Within HSE06 ΔSCF on r2SCAN geometries, a N interstitial in GaAs (charge +1, atom: As with 1 N at 1.90 Å and 3 Ga at 2.45 to 2.64 Å, 1.9 Å from the defect) (remark: such values missed their lab check; one k-point can split like atoms by about 0.3 eV) is found to have an As 3d core-level shift relative to the perfect crystal of 1.03 eV.
Within PBEsol ΔSCF on r2SCAN geometries, a vacancy of As next to interstitial H in CuAu-I ordered InGaAs2 in P-4m2 (In and Ga in alternate (001) planes (the real alloy is mostly random), charge 0, atom: As with 2 Ga at 2.41 to 2.49 Å and 2 In at 2.65 to 2.66 Å, 4.0 Å from the defect) (remark: such values missed their lab check; one k-point can split like atoms by about 0.3 eV) is found to have an As 3d core-level shift relative to the perfect crystal of 0.19 eV.